1. HfCrFe2 (P4/mmm), -1.2% uniaxial strain along [001]: DFT-PBEsol mean strain normal to the load axis 0.384 %
2. HgZnS2 (P63mc), +1.6% uniaxial strain along [11-20]: DFT-r2SCAN mean strain normal to the load axis -0.525 %
3. HfTi$_{3}$CP$_{3}$ (#160), -4.5% uniaxial strain along [0001]: DFT-PBE mean strain normal to the load axis 1.540 %
4. BaNiS2 (P4/nmm), +2% uniaxial strain along [001]: DFT-PBE mean strain normal to the load axis -0.232 %
5. SnCd$_{4}$SiO$_{8}$ (#82), -0.75% uniaxial strain along [001]: DFT-PBEsol mean strain normal to the load axis 0.301 %
6. GaCuBTe$_{4}$ (#82), -3% uniaxial strain along [001]: DFT-PBE mean strain normal to the load axis 0.781 %
7. ZnSiO$_{3}$ (#155), +3% uniaxial strain along [11-20]: DFT-PBEsol mean strain normal to the load axis -0.966 %
8. Hg4Zn4S3Te5 (P3m1), +2.4% uniaxial strain along [1-100]: DFT-PBEsol mean strain normal to the load axis -0.788 %
9. Mn$_{2}$Ba$_{3}$O$_{8}$ (#166), +1% uniaxial strain along [0001]: DFT-PBEsol mean strain normal to the load axis -0.328 %
10. Zr$_{3}$HfO$_{8}$ (#121), +1.5% uniaxial strain along [001]: DFT-PBE mean strain normal to the load axis -0.139 %
11. NiRhCo$_{2}$P$_{2}$ (#189), +2% uniaxial strain along [0001]: DFT-PBE mean strain normal to the load axis -0.686 %
12. Hf5C2N3 (I4/mmm), -1.2% uniaxial strain along [001]: DFT-PBEsol mean strain normal to the load axis 0.180 %